First-principles data

- V12MnAl3 (Pmmm): r2SCAN states at the Fermi level 0.82 per eV per atom
- GaGe₂Bi (#122): r2SCAN+rVV10 states at the Fermi level 0.073 per eV per atom
- Sr2LuRhO6 (P21/c): r2SCAN states at the Fermi level 0.36 per eV per atom
- Y₃Al₃Ge₂ (#63): r2SCAN states at the Fermi level 0.39 per eV per atom
- ScPd₈Sn₂ (#71): r2SCAN states at the Fermi level 0.33 per eV per atom
- LaInBi₂ (#123): r2SCAN+rVV10 states at the Fermi level 0.48 per eV per atom
- ScIn₅ (#65): r2SCAN states at the Fermi level 0.52 per eV per atom
- NbNi₁₂Ga₃ (#123): r2SCAN states at the Fermi level 0.49 per eV per atom
- LaMn₂Ge₂ (#139): r2SCAN states at the Fermi level 0.42 per eV per atom
- MgAgAu₂Zn₂ (#164): r2SCAN states at the Fermi level 0.24 per eV per atom
- Ni₃Ge₂ (#51): r2SCAN states at the Fermi level 0.52 per eV per atom
- RbLiI₂Br₆ (#1): r2SCAN+rVV10 states at the Fermi level 0.10 per eV per atom
- Hf6CrSi2 (P-62m): r2SCAN states at the Fermi level 0.69 per eV per atom
- Sr₂Pd₆SnB (#166): r2SCAN states at the Fermi level 0.39 per eV per atom
- VCo₂Ni (#166): r2SCAN states at the Fermi level 0.61 per eV per atom
- Au₇In₂SnBi₂ (#12): r2SCAN states at the Fermi level 0.38 per eV per atom
- Y₂Ag₂Sn₃ (#63): r2SCAN states at the Fermi level 0.27 per eV per atom
- Pd₉Au₂Bi₄ (#164): r2SCAN states at the Fermi level 0.31 per eV per atom
- Cu₂BCl₆ (#72): r2SCAN+U+rVV10 states at the Fermi level 0.12 per eV per atom
- MnRu₂Rh₉ (#2): r2SCAN states at the Fermi level 1.11 per eV per atom
- La₃Zn₂₂ (#141): r2SCAN states at the Fermi level 0.29 per eV per atom
- Mg₂Ag₈Ga (#12): r2SCAN states at the Fermi level 0.27 per eV per atom
- PtAu₂In₂Bi₂ (#12): r2SCAN+rVV10 states at the Fermi level 0.31 per eV per atom
- Sr₃Au₄Zn₂In₂ (#164): r2SCAN states at the Fermi level 0.48 per eV per atom